Calculated properties

Within revTPSS, La$_{2}$Sn$_{2}$O$_{7}$ pyrochlore is found to have a calculated band gap of 2.90 eV. Experiment gives La2Sn2O7 (Fd-3m) a band gap of 4.5 eV (pyrochlore).
Ga5N2PSb2 (R3m) was studied in DFT (PBEsol), where its calculated band gap equals 0.00 eV.
Within DFT-LDA, NiCuAl2 (P4/mmm) (+1% biaxial strain in the (001) plane) is found to have a calculated band gap of 0.00 eV.
Ti2N2O (C2/m) (on the lattice of Zr2N2O) was studied in DFT (r2SCAN), where its calculated band gap equals 1.32 eV.
orthorhombic Ge$_{2}$Se$_{3}$ (Pnma) was studied in r2SCAN+rVV10 (remark: doubtful: the gap is so narrow that the bands may be crossed or inverted), where its calculated band gap equals 0.04 eV. When Ge2Se3 (amorphous) is measured, the optical gap is 1.8 eV.
hexagonal LaNiSb (P6$_{3}$/mmc) was studied in DFT (PBEsol), where its calculated band gap equals 0.00 eV.
tetragonal WAu$_{8}$ (I4/mmm) was studied in DFT (PBEsol), where its calculated band gap equals 0.00 eV.
Within hybrid DFT (HSE06), monoclinic CoNiAl$_{2}$ (P2$_{1}$/m) (with the lattice vectors of CoNiSi$_{2}$) is found to have a calculated band gap of 0.00 eV.
Within DFT-LDA, monoclinic Ca$_{2}$La$_{2}$Pd$_{2}$CuAg (Cm) is found to have a calculated band gap of 0.00 eV.
Within LAK, HfTi4MoSi4 (P4/m) is found to have a calculated band gap of 0.00 eV.
Within hybrid DFT (HSE06), Ti5Ru3 (Im-3m) is found to have a calculated band gap of 0.00 eV.
trigonal Cd$_{4}$Sn$_{2}$SeTe$_{5}$ (P3m1) was studied in DFT-LDA, where its calculated band gap equals 0.00 eV.
CrVF6 (R-3) was studied in DFT (PBEsol) (remark: doubtful: the gap is so narrow that the bands may be crossed or inverted), where its calculated band gap equals 0.09 eV.
Within hybrid DFT (HSE06), tetragonal HfVCoSi$_{2}$ (I-4m2) is found to have a calculated band gap of 0.00 eV.
orthorhombic Mn$_{4}$Pt$_{2}$CuAg (C222) was studied in DFT (r2SCAN), where its calculated band gap equals 0.00 eV.
Within DFT (PBEsol), SnHg2Cd3Se6 (C2) is found to have a calculated band gap of 0.00 eV.
monoclinic Ir$_{2}$BiAsS$_{2}$ (P2$_{1}$) was studied in hybrid DFT (HSE06), where its calculated band gap equals 1.68 eV.
Within DFT (PBEsol), HfTiGe2O8 (Imm2) (-0.75% biaxial strain in the (001) plane) is found to have a calculated band gap of 1.57 eV.
Within DFT (PBEsol), orthorhombic NaCuSe (Cmme) is found to have a calculated band gap of 1.66 eV.
tetragonal V$_{5}$ReRu$_{4}$ (P4/mmm) was studied in rev-vdW-DF2, where its calculated band gap equals 0.00 eV.
Nb3Ru4In (R-3m) (-0.75% biaxial strain in the (0001) plane) was studied in hybrid DFT (HSE06), where its calculated band gap equals 0.00 eV.
monoclinic SnPt$_{2}$SSe$_{5}$ (Cm) (with the lattice vectors of TiPt$_{2}$SSe$_{5}$) was studied in rev-vdW-DF2, where its calculated band gap equals 0.20 eV.
cubic Rh$_{7}$Ag (Fm-3m) (+1.2% biaxial strain parallel to (001)) was studied in hybrid DFT (HSE06), where its calculated band gap equals 0.00 eV.
Within HSE12s, rhombohedral Ag$_{2}$TeCl$_{6}$ (R-3) (R-3 site ordering, fraction of unlike pairs = 67%) is found to have a calculated band gap of 3.48 eV.
Within HSE06+D3, monoclinic SeOCl$_{2}$ (P2$_{1}$/m) is found to have a calculated band gap of 4.43 eV.
SbBr3 (P-31m) was studied in rVV10, where its calculated band gap equals 1.88 eV.
Within hybrid DFT (HSE06), tetragonal La$_{2}$RhIn$_{4}$Si$_{2}$ (I4/mmm) is found to have a calculated band gap of 0.00 eV.
Within hybrid DFT (HSE06), monoclinic TiPtSe$_{2}$Te$_{2}$ (Cm) is found to have a calculated band gap of 0.00 eV.
trigonal Ta$_{2}$TiSi$_{3}$C$_{6}$ (P3m1) ((11-20) in-plane biaxial strain of +3%, no out-of-plane cell relaxation) was studied in DFT (r2SCAN), where its calculated band gap equals 0.00 eV.
Within DFT-LDA, Cs2MgSnSe4 (I-42m) is found to have a calculated band gap of 1.74 eV.
trigonal CsTlTaCl$_{6}$ (P3m1) (+3% biaxial strain parallel to (0001)) was studied in DFT (PBEsol), where its calculated band gap equals 0.00 eV.
Sr3Cr2O8 (R-3m) (-0.75% uniaxial strain along [0001]) was studied in DFT (PBEsol), where its calculated band gap equals 0.00 eV.